First-principles data

Tl2MgB4O10 [P2_1/c, monoclinic], (100) slab / r2SCAN / surface energy per unit area 1.04 J/m2
BiMg16Sb7N24 [Pm], (11-1) surface / r2SCAN / surface energy per unit area 1.72 J/m2